DFT results

formula, symmetry, system, functional, lowest zone-centre optic mode frequency (negative when imaginary) [cm^-1]
BiTeCl, P63mc, "+4.5% biaxial strain in the (0001) plane, other dimensions held", PBE+D3(BJ), 16.85